Simulation summary

TiN (No. 225), (100) cleavage through a layer of substitutional C on N sites, C coverage 2.79 nm⁻², i.e. 1 per 4 surface primitive cells, neutral supercell, 2.12 Å interplanar spacing at the cut, both fracture faces terminated by Ti and N
functional: r²SCAN+rVV10 on r²SCAN geometries
remark: not checked against measurements
change in the rigid work of separation per C atom (from the pure crystal's): 0.26 eV
peak traction (in rigid separation, estimated at r2SCAN's peak opening): 34.4 GPa
relative change in the peak traction (from the pure crystal's, estimated at r2SCAN's peak opening): 1.4 %